InGaZnO4 (amorphous), Ga atom (bonded to 4 O; 3.63 Å from the defect) at an O vacancy holding one H (charge -1; as H on metal; the missing O was bonded to 1 In and 2 Ga; nearest metals Ga at 1.5 Å, Zn at 1.6 Å, Zn at 2.3 Å, Ga at 2.5 Å and Ga at 3.0 Å) by r²SCAN (remark: such values missed their lab check; a learned potential made the glass; metals trap two of the electrons, and in HSE06 such forms are almost never as stable as charge +1) -> ⁷¹Ga quadrupole coupling constant (C_Q) 16.2 MHz, quadrupolar asymmetry parameter ηQ 0.57